Calculated properties

Q: What does MACE-MPA-0 (machine-learned potential) give for the (110) surface of Co1 Fe2 Ni1 in P4/mmm (3.4 Å film)?
A: The surface energy σ is 2.13 J m-2.